We ran r2SCAN on RuRhTe4 in P21/c, No. 14 and found that its density of states within about 0.4 eV of the Fermi energy is 0.506 states/eV per atom. When CaNb2Ru3 in P4/mmm, No. 123 is calculated with PBEsol, the density of states within about 0.4 eV of the Fermi energy is 0.642 states/eV per atom. We ran LDA on In3Te4 in R-3m, No. 166 and found that its density of states within about 0.4 eV of the Fermi energy is 0.279 states/eV per atom. When a neutral hafnium vacancy in Ca2HfTaN4 in P2/m, No. 10 (cell size N_atoms = 32) is calculated with HSE06, the density of states within about 0.4 eV of the Fermi energy is 0.001 states/eV per atom. When a substitutional cadmium impurity at the aluminum site (next to 6 Al, 6 Fe and 2 Mn) in MnFe5Al6 in Cmmm, No. 65 (1-in-18 replacement) is calculated with PBEsol, the density of states within about 0.4 eV of the Fermi energy is 1.034 states/eV per atom, the spin polarisation of the electronic states near the Fermi level is -52.31 %, the net μ_spin per cell is 16.14 μB and the maximum spin magnetic moment on a single atom is 2.423 μB. When a substitutional yttrium impurity at the indium site (6-fold site) in Ni2In3 in P-3m1, No. 164 (5.56% Y doping) is calculated with vdW-DF2, the density of states within about 0.4 eV of the Fermi energy is 0.436 states/eV per atom. When a neutral manganese vacancy in YMnGe in Pnma, No. 62 (cell size N_atoms = 24) is calculated with PBEsol, the density of states within about 0.4 eV of the Fermi energy is 0.767 states/eV per atom, the spin polarisation of the electronic states near the Fermi level is -6.06 %, the net μ_spin per cell is 3.195 μB and the maximum spin magnetic moment on a single atom is 3.131 μB. We ran PBEsol on Ti2TaNbC4 in P4mm and found that its density of states within about 0.4 eV of the Fermi energy is 0.283 states/eV per atom. When CrTi2NbN4 in R3m is calculated with PBEsol, the density of states within about 0.4 eV of the Fermi energy is 0.438 states/eV per atom, the spin polarisation of the electronic states near the Fermi level is 2.16 % and the maximum spin magnetic moment on a single atom is 1.899 μB. When a neutral platinum vacancy in SrPt2O6 in P-31m, No. 162 (cell size N_atoms = 27) is calculated with SG4, the density of states within about 0.4 eV of the Fermi energy is 0.864 states/eV per atom. We ran HISS on a neutral lanthanum vacancy (next to 1 Ge and 5 Se) in La5GeSe4 in I4/m, No. 87 (cell size N_atoms = 30) and found that its density of states within about 0.4 eV of the Fermi energy is 0.314 states/eV per atom. We ran r²SCAN+SOC on a neutral Sc-on-Rh antisite (site 2 of 2) in LaSc5Rh4 in P4/mmm (40-atom cell) and found that its density of states within about 0.4 eV of the Fermi energy is 0.678 states/eV per atom. When Pt2Pd12CdAg in I4/mmm is calculated with r2SCAN, the density of states within about 0.4 eV of the Fermi energy is 1.343 states/eV per atom. When Pd2AsSe in P21/c is calculated with HSE06, the density of states within about 0.4 eV of the Fermi energy is 0.363 states/eV per atom. We ran HSE06 on a substitutional calcium impurity at the scandium site in K2ScRuO6 in Fm-3m, No. 225 (1-in-4 replacement) (remark: doubtful: the cells may be in different spin or electronic states, so their differences needn't come from the stated change) and found that its density of states within about 0.4 eV of the Fermi energy is 0.249 states/eV per atom. We ran r²SCAN+rVV10 on Sc2Zr3Ti3P4 in Pmm2, No. 25 and found that its density of states within about 0.4 eV of the Fermi energy is 0.662 states/eV per atom.